First-principles data

Calculations on a wurtzite-structured Al0.75Y0.25N(0001) thin film with hafnium (0001) top and bottom electrodes shorted together (thickness 8 cation planes, ordered alloy with minority-cation zigzag chains, hcp Hf at the film's in-plane lattice, single-domain, layers numbered from the interface with negative bound charge (P pointing away from it)) with r2SCAN+rVV10 (remark: not checked against measurements; the electrode is strained by up to 5.0%; an interface reacted) yield an out-of-plane polar cation–anion displacement in cation layer 7 of 0.59 Å and an out-of-plane polar cation–anion displacement in cation layer 8 of 0.01 Å.

With r2SCAN+rVV10, we obtain for a w-Al0.67Sc0.33N(0001) capacitor (Pt(111) electrodes, shorted, V = 0) (8 cation planes thick, ordered alloy with zigzag chains of the rarer cation, fcc Pt strained to fit the film, abrupt single-domain model, with Mo in place of the metal of the electrode's first plane at its top interface, polarized away from the top interface, planes counted from the interface that the polarization points away from) (remark: not checked against measurements; an electrode reconstructed) an out-of-plane polar cation–anion displacement in cation layer 7 of 0.55 Å and an out-of-plane polar cation–anion displacement in cation layer 8 of 0.60 Å.